{"formula": "La3Sn5", "sg": "Cmcm", "xc": "r²SCAN", "L* value": 79, "a*": 0.00, "yellowness (b*)": 2, "C* value in CIELAB color space": 2}
{"formula": "Mo4V3Ti", "sg": "#123", "xc": "r²SCAN", "L* value": 82, "a*": -2, "yellowness (b*)": 3, "C* value in CIELAB color space": 3}
{"formula": "ZnMnHf2", "sg": "#123", "xc": "r²SCAN", "L* value": 76, "a*": 2, "yellowness (b*)": 1, "C* value in CIELAB color space": 2}
{"formula": "Zn2Cu4Sc3", "sg": "#12", "xc": "r²SCAN", "L* value": 80, "a*": 5, "yellowness (b*)": 12, "C* value in CIELAB color space": 13}
{"formula": "Al8Cu4Hf", "sg": "#139", "xc": "r²SCAN", "L* value": 84, "a*": -1, "yellowness (b*)": 3, "C* value in CIELAB color space": 3}
{"formula": "Ir3Ca2Ge4", "sg": "#64", "xc": "r²SCAN", "L* value": 75, "a*": -2, "yellowness (b*)": 5, "C* value in CIELAB color space": 5}
{"formula": "Ga3Pt4ScBa2", "sg": "#115", "xc": "r²SCAN", "L* value": 75, "a*": 0.00, "yellowness (b*)": 4, "C* value in CIELAB color space": 4}
{"formula": "Sr2Au17", "sg": "R-3m", "xc": "r²SCAN", "L* value": 82, "a*": 8, "yellowness (b*)": 15, "C* value in CIELAB color space": 17}
{"formula": "YMgAu", "sg": "P-62m", "xc": "r²SCAN", "L* value": 84, "a*": -4, "yellowness (b*)": 7, "C* value in CIELAB color space": 8}
{"formula": "MgY2", "sg": "#123", "xc": "r²SCAN", "L* value": 75, "a*": 0.00, "yellowness (b*)": -6, "C* value in CIELAB color space": 6}
{"formula": "AgAl3", "sg": "R-3m", "xc": "r²SCAN", "L* value": 91, "a*": 2, "yellowness (b*)": -3, "C* value in CIELAB color space": 4}
{"formula": "MgSc2YN", "sg": "#123", "xc": "r²SCAN", "L* value": 73, "a*": -1, "yellowness (b*)": 2, "C* value in CIELAB color space": 2}
{"formula": "Ga2CuRh3", "sg": "#164", "xc": "r²SCAN", "L* value": 77, "a*": -1, "yellowness (b*)": 1, "C* value in CIELAB color space": 1}
{"formula": "Au2Pd3Hf", "sg": "#65", "xc": "r²SCAN", "L* value": 78, "a*": 0.00, "yellowness (b*)": 0.00, "C* value in CIELAB color space": 0.00}
{"formula": "Cu2Ba3Si4", "sg": "#12", "xc": "r²SCAN", "L* value": 64, "a*": 3, "yellowness (b*)": -3, "C* value in CIELAB color space": 4}
{"formula": "Bi2Pd2Ba", "sg": "#11", "xc": "r²SCAN+rVV10", "L* value": 70, "a*": 14, "yellowness (b*)": 10, "C* value in CIELAB color space": 17}